First-principles data

Sb3GaSe4Te2 (space group Cm), sheet, 2 layers; PBE+D3(BJ); mean nearest-neighbour distance: 2.752 angstrom; thickness between the outermost atoms: 16.82 angstrom; mean interlayer d-spacing: 9.657 angstrom
In3Ga2PAs4 (space group Imm2), (100) surface, 8.4 Å film; DFT (PBE); mean nearest-neighbour distance: 2.537 angstrom; geometric slab thickness excluding atomic radii: 7.220 angstrom; closest atom–atom distance: 2.360 angstrom
PdSe2(010) slab (space group Pa-3, cubic), 6.3 Å film; DFT (LDA); mean nearest-neighbour distance: 2.452 angstrom; geometric slab thickness excluding atomic radii: 4.590 angstrom; closest atom–atom distance: 2.432 angstrom
SnZnSeTe (space group R3m), (11-20) surface, 6.1 Å film; DFT (PBEsol); mean nearest-neighbour distance: 2.589 angstrom; geometric slab thickness excluding atomic radii: 4.307 angstrom; closest atom–atom distance: 2.361 angstrom